Simulation summary

formula  symmetry  functional  remark  formation energy [eV per atom]
Hf$_2$Ti$_2$MoN$_5$  I4mm  PW91  doubtful: it includes the strain energy of another functional's geometry  -1.44
MoP2  C2/m  r2SCAN  doubtful: it includes the strain energy of another functional's geometry  -0.51